SnS2, sheet by PBEsol => electron affinity 5.21 eV
Pt3SeS5, isolated sheet by PBEsol (remark: doubtful) => electron affinity 4.66 eV
BiInSe2Te, isolated sheet by PBE0@PBE (remark: doubtful) => electron affinity 4.30 eV
CdZnBr4, sheet, on the lattice of CdZnCl4 by PBEsol => electron affinity 3.33 eV